DFT results

| Formula | Space group | Case | Functional | Remark | Result |
|---|---|---|---|---|---|
| orthorhombic ordered Sr₀.₅Ca₀.₅Ga | Amm2 | (010)-oriented surface, 6.2 Å film | PBEsol | - | surface energy σ 0.68 J/m2 |
| tetragonal intermetallic VPdAu | I4mm | - | PBEsol | - | atomic volume 14.7 Å³ per atom |
| tetragonal intermetallic VPt₈ | I4/mmm | (110)-oriented surface, 17.6 Å film | HSE06 | - | work function 5.40 eV |
| tetragonal AcZnPO | P4/nmm | sulfur incorporated on the phosphorus sublattice, 1 in 8 | PBEsol | doubtful | substitutional energy -0.48 eV |